Calculated properties

compound; symmetry; functional; remark; result
TaMnCoGa; F-43m; r²SCAN; signs depend on the cell's orientation; piezoelectric coefficient d14 -3.6 pC/N
AgZn2AlSe4; I-42m; r²SCAN; signs depend on the cell's orientation; "piezoelectric coefficient d14 -3.1 pC/N; piezoelectric coefficient d36 -0.4 pC/N"
Sn2SeS; Pmc2_1, no. 26; r²SCAN+rVV10 and r²SCAN; signs depend on the cell's orientation; "piezoelectric coefficient d15 -3.0 pC/N; piezoelectric coefficient d24 2.6 pC/N; piezoelectric coefficient d31 -1.6 pC/N; piezoelectric coefficient d32 13.1 pC/N; piezoelectric coefficient d33 -16.0 pC/N"
LaCoSeO6; P312; r²SCAN+U; signs depend on the cell's orientation; "piezoelectric coefficient d14 -4.9 pC/N; piezoelectric coefficient d22 -2.6 pC/N"
MgAg2GeS4; I-4, no. 82; r²SCAN; signs depend on the cell's orientation; "piezoelectric coefficient d14 18.8 pC/N; piezoelectric coefficient d15 -3.5 pC/N; piezoelectric coefficient d31 -2.2 pC/N; piezoelectric coefficient d36 7.2 pC/N"
SrCa3V4O12; Pm; r²SCAN+U and HSE06; signs depend on the cell's orientation; "piezoelectric coefficient d31 7.0 pC/N; piezoelectric coefficient d32 -4.9 pC/N; piezoelectric coefficient d33 0.4 pC/N; piezoelectric coefficient d35 -1.5 pC/N"
ZnSc2VO6; P1; r²SCAN+U and HSE06; signs depend on the cell's orientation; "piezoelectric coefficient d11 4.1 pC/N; piezoelectric coefficient d12 -7.6 pC/N; piezoelectric coefficient d13 -4.0 pC/N; piezoelectric coefficient d14 12.0 pC/N; piezoelectric coefficient d15 -17.9 pC/N; piezoelectric coefficient d16 -5.8 pC/N"
MnTiVSe4; Cm; r²SCAN+U and PBEsol+U; signs depend on the cell's orientation; "piezoelectric coefficient d11 -7.5 pC/N; piezoelectric coefficient d12 1.4 pC/N; piezoelectric coefficient d13 2.6 pC/N; piezoelectric coefficient d15 5.9 pC/N; piezoelectric coefficient d24 -8.8 pC/N; piezoelectric coefficient d26 -13.0 pC/N"
WVMg2O6; P1, no. 1; r²SCAN+U and HSE06; signs depend on the cell's orientation; "piezoelectric coefficient d21 1.5 pC/N; piezoelectric coefficient d22 -1.9 pC/N; piezoelectric coefficient d23 -0.4 pC/N; piezoelectric coefficient d24 -3.1 pC/N; piezoelectric coefficient d25 -1.4 pC/N; piezoelectric coefficient d26 0.6 pC/N"
Mg2ZrSnO6; R3; r²SCAN; signs depend on the cell's orientation; "piezoelectric coefficient d11 -0.1 pC/N; piezoelectric coefficient d14 -0.1 pC/N; piezoelectric coefficient d15 3.4 pC/N; piezoelectric coefficient d22 1.6 pC/N; piezoelectric coefficient d31 -0.8 pC/N; piezoelectric coefficient d33 -1.6 pC/N"
MoBa2O3F4; Cc, no. 9; r²SCAN; signs depend on the cell's orientation; "piezoelectric coefficient d31 -3.3 pC/N; piezoelectric coefficient d32 -4.1 pC/N; piezoelectric coefficient d33 10.7 pC/N; piezoelectric coefficient d35 -21.2 pC/N"
LaKSiS4; P2_1, no. 4; r²SCAN+rVV10 and r²SCAN; signs depend on the cell's orientation; "piezoelectric coefficient d14 -1.4 pC/N; piezoelectric coefficient d16 -2.9 pC/N; piezoelectric coefficient d21 0.3 pC/N; piezoelectric coefficient d22 24.9 pC/N; piezoelectric coefficient d23 -6.6 pC/N; piezoelectric coefficient d25 -4.2 pC/N"
Y2AgCuO4; P-6m2; r²SCAN; signs depend on the cell's orientation; piezoelectric coefficient d22 0.2 pC/N
SrBa3N2F2; Cm, no. 8; r²SCAN; signs depend on the cell's orientation; "piezoelectric coefficient d11 10.1 pC/N; piezoelectric coefficient d12 -0.8 pC/N; piezoelectric coefficient d13 -6.0 pC/N; piezoelectric coefficient d15 -11.4 pC/N; piezoelectric coefficient d24 -8.2 pC/N; piezoelectric coefficient d26 37.5 pC/N"
SnScFe2O6; P1, no. 1; r²SCAN+U and HSE06; signs depend on the cell's orientation; "piezoelectric coefficient d31 0.9 pC/N; piezoelectric coefficient d32 0.0 pC/N; piezoelectric coefficient d33 0.6 pC/N; piezoelectric coefficient d34 -0.8 pC/N; piezoelectric coefficient d35 2.4 pC/N; piezoelectric coefficient d36 -0.6 pC/N"
SnSrTeO6; P312, no. 149; r²SCAN; signs depend on the cell's orientation; "piezoelectric coefficient d14 -0.1 pC/N; piezoelectric coefficient d22 1.4 pC/N"